First-principles data

- rutile SnO$_2$ in P4$_2$/mnm, In$_\text{Sn}$–In$_\text{Sn}$ center, charge +1, spin 3/2, about C1 symmetry, nucleus: Sn with 6 O at 2.01 to 2.16 Å, 5.17 Å from the atom with the most spin: PBEsol on HSE06 geometries (remark: a lower, rearranged state exists; a state with opposed spins is lower; the ground state is unsure; not a gapped ground state in this method; the isotropic part lacks core polarization) a$_{iso}$(¹¹⁹Sn) 54.2 MHz, anisotropic ¹¹⁹Sn hyperfine coupling constant b (A∥ = a + 2b) 1.33 MHz